Calculated properties

Q: What does r2SCAN give for Mg at an interstitial site in Cu<sub>2</sub>Ti<sub>3</sub> (space group I4/mmm) (remark: with the framework broken)?
A: The E<sub>bind</sub> (single Mg interstitial) is -2.82 eV.